Computed values

[harmonic transition-state theory on r²SCAN+rVV10//rev-vdW-DF2] reaction Hf(N(CH3)2)3(NH2)* + H* → Hf(N(CH3)2)2(NH2)* + HN(CH3)2* on Hf/N-terminated HfN(100) (remark: the same calculation in rev-vdW-DF2 missed its lab check on barriers; a much lower path may exist): log10 of the forward rate constant in s⁻¹ (200 °C, per site at unit coverages) = -15.2, log10 of the forward rate constant in s⁻¹ (300 °C, per site at unit coverages) = -10.2, log10 of the forward rate constant in s⁻¹ (400 °C, per site at unit coverages) = -6.7, log10 of the backward rate constant in s⁻¹ (300 °C, per site at unit coverages) = 2.4
[harmonic transition-state theory on rev-vdW-DF2] the reaction CCHCHCHCC* → CHCHCHC* + C2* on Si-terminated TiSi(210) (axes b < c < a) (remark: this method missed its lab check on barriers; a much lower path may exist): log10 of the forward rate constant in s⁻¹ (200 °C) = -3.0, log10 of the forward rate constant in s⁻¹ (300 °C) = -0.2, log10 of the forward rate constant in s⁻¹ (400 °C) = 1.8, log10 of the backward rate constant in s⁻¹ (300 °C, per site at unit coverages) = -0.2